{"formula": "NaCuZrO3", "sg": "Cmcm", "xc": "SevenNet-0 (machine-learned potential)", "lowest optical phonon at the zone centre (negative if imaginary) [cm⁻¹]": 52.53}
{"formula": "Sn₃GaNb₂", "sg": "Fdd2", "xc": "PET-MAD-S 1.6 (machine-learned potential)", "lowest optical phonon at the zone centre (negative if imaginary) [cm⁻¹]": 33.87}
{"formula": "Ni₂TiTa", "sg": "P4/mmm", "xc": "PET-OMat-S (machine-learned potential)", "lowest optical phonon at the zone centre (negative if imaginary) [cm⁻¹]": -107.8}
{"formula": "AlFe₂Ti", "sg": "P4/mmm", "case": "ε_biax = -0.75% in the (100) plane", "xc": "EAM (force field)", "lowest optical phonon at the zone centre (negative if imaginary) [cm⁻¹]": 171.6}
{"formula": "TiCo2Al5", "sg": "P2/m", "xc": "MACE-MPA-0 (machine-learned potential)", "lowest optical phonon at the zone centre (negative if imaginary) [cm⁻¹]": -90.66}
{"formula": "1T-MnTe₂", "xc": "DFT-LDA", "lowest optical phonon at the zone centre (negative if imaginary) [cm⁻¹]": 115.0}
{"formula": "CuCoIrNb", "sg": "F4̄3m", "xc": "DFT (r2SCAN)", "lowest optical phonon at the zone centre (negative if imaginary) [cm⁻¹]": 178.4}
{"formula": "SnHf₂GeO₈", "sg": "Cmmm", "xc": "DFT (PBEsol)", "lowest optical phonon at the zone centre (negative if imaginary) [cm⁻¹]": 81.89}